| Crystal | Space group | Method | Volume [Å³/atom] |
|---|---|---|---|
| Na₃HF₂ | P3̄m1 | DFT-HSE06 | 13 |
| CeY3Rh4P4 | C2 | DFT-r2SCAN | 19 |